Within r2SCAN+U, tetragonal FeO$_{4}$Sb (I4$_{1}$md) (remark: without LO-TO splitting) is found to have an ω$_{max}$(Γ) of 773 cm⁻¹.
Ca2NiPdO6 (C2/m) was studied in DD-RSH-CAM with spin-orbit coupling, where its theoretical electronic band gap equals 2.43 eV.
Within r2SCAN+rVV10, monoclinic CsIn$_{2}$KSb$_{8}$ (P2) is found to have an atomic volume of 38.5 A^3/atom.
orthorhombic O$_{8}$PdRe$_{2}$ (C222$_{1}$) was studied in rev-vdW-DF2, where its atomic volume equals 15.8 A^3/atom.
Within r2SCAN, trigonal H$_{9}$Li$_{2}$Ni$_{6}$Rh (P$\bar{3}$1m) is found to have a shear elastic modulus of 66 GPa and an E of 173 GPa.
NaScSe2 (R-3m) (temperature: 300, grain: 20) was studied in Boltzmann equation in PET-MAD, on a structure that the potential relaxed and DFT didn't, where its direction-averaged lattice thermal conductivity at 300 K from the phonon BTE with a machine-learning interatomic potential equals 5.11 W m⁻¹ K⁻¹, its phonon thermal conductivity in the direction of highest conductivity at 300 K from Boltzmann transport calculations with an ML potential equals 6.49 W m⁻¹ K⁻¹, its κ$_{L}$ along the lowest-κ direction at 300 K (MLIP, BTE) equals 2.35 W m⁻¹ K⁻¹, its κ$_{L}$ anisotropy (max/min) at 300 K from the phonon BTE with an ML potential equals 2.76, its directionally averaged lattice thermal conductivity κ$_{L}$ of the isotopically pure crystal at 300 K from the phonon BTE with an ML potential equals 5.23 W m⁻¹ K⁻¹ and its MLIP-BTE average phonon linewidth normalized by frequency at 300 K equals 1.80 %.
Within r2SCAN+rVV10, rhombohedral Ge$_{2}$O$_{3}$Rb$_{2}$ (R$\bar{3}$m) is found to have a formation energy per atom of -1.60 eV atom⁻¹.
triclinic Mn$_{3}$O$_{8}$Ta (P1) was studied in HSE06 (remark: the magnetic order is undecided), where its max. atomic moment equals 3.28 μ_B, its spontaneous magnetization equals 0.20 T and its E(lowest non-FM order) − E(FM) equals -11.7 meV per magnetic atom.
Within r2SCAN, rhombohedral K$_{7}$Mo$_{7}$O$_{24}$W (R3m) is found to have an atomic volume of 12.2 A^3/atom.
Within derived from AMSET without the carriers' screening of phonons (r2SCAN's bands fitted to HSE06's, with spin-orbit coupling), and from the phonons' Boltzmann equation (r2SCAN+rVV10), rhombohedral KLaSn$_{3}$Te$_{5}$ (R3m) (temperature: 600, bands: hse06, carriers: electrons, doping: 19) is found to have a ZT_max (n-type, T = 600 K, κ$_{ph}$ scaled from 300 K) of 0.72.
tetragonal Bi$_{2}$CuO$_{4}$ (P4/ncc) (temperature: 300) was studied in Boltzmann equation in PET-MAD, on a structure that the potential relaxed and DFT didn't, where its direction-averaged lattice thermal conductivity at 300 K from the phonon BTE with a machine-learning interatomic potential equals 3.61 W m⁻¹ K⁻¹, its phonon thermal conductivity in the direction of highest conductivity at 300 K from Boltzmann transport calculations with an ML potential equals 3.93 W m⁻¹ K⁻¹, its κ$_{L}$ along the lowest-κ direction at 300 K (MLIP, BTE) equals 3.45 W m⁻¹ K⁻¹, its κ$_{L}$ anisotropy (max/min) at 300 K from the phonon BTE with an ML potential equals 1.14, its directionally averaged lattice thermal conductivity κ$_{L}$ of the isotopically pure crystal at 300 K from the phonon BTE with an ML potential equals 3.61 W m⁻¹ K⁻¹ and its MLIP-BTE average phonon linewidth normalized by frequency at 300 K equals 3.20 %.
orthorhombic N$_{3}$NbTh$_{2}$ (Immm) was studied in r2SCAN, where its formation energy per atom equals -1.55 eV atom⁻¹.